Calculated properties

[r2SCAN] titanium scandium bromide (TiScBr₆) in R3̄: atomic volume = 28.0 A^3/atom
[MACE-MPA-0 (machine-learned potential)] ordered TiIn₀.₅Al₀.₅ in P4/mmm: arithmetic mean of the Voigt and Reuss shear moduli = 65.46 GPa, Hill Young's modulus E_H = 163.9 GPa, elastic constant C11 = 198.3 GPa, elastic constant C12 = 45.83 GPa, elastic constant C13 = 85.30 GPa, elastic constant C33 = 161.5 GPa
[PET-OMat-S (machine-learned potential)] ordered TiIn₀.₈Ga₀.₂ in P4/mmm: K_0 = 95 GPa
[PET-OMat-S (machine-learned potential)] Ba4SbAsBr2 in I-4m2: elastic constant C44 = 9.48 GPa, Poisson's ratio (Voigt–Reuss–Hill average) = 0.238, longitudinal wave speed c_L in a polycrystal = 2.960 km s⁻¹, S-wave velocity of the polycrystalline material = 1.735 km s⁻¹, θ_D from elastic constants = 165.4 K